Computed values

Al$_{3}$In$_{2}$CuO$_{8}$ (space group No. 8), (001) in-plane biaxial strain of -0.8% / PBE / longest Al bond length in the first coordination shell: 2.006 Å / out-of-plane strain ε$_{⊥}$ for the (001) orientation: 0.870 %
Al$_{2}$InP$_{3}$ (space group No. 36), (001) in-plane biaxial strain of -2.25% / PBE / longest Al bond length in the first coordination shell: 2.390 Å / out-of-plane strain ε$_{⊥}$ for the (001) orientation: 1.147 %
Al3AgSn (space group Cm), at 10 GPa / PBEsol / longest Al bond length in the first coordination shell: 3.046 Å / ΔV/V$_{0}$: -10.08 %
AlBN$_{2}$ (space group No. 8), +3% uniaxial strain parallel to [010] / PBEsol / longest Al bond length in the first coordination shell: 2.149 Å / ⟨ε$_{⊥}$⟩: -0.628 %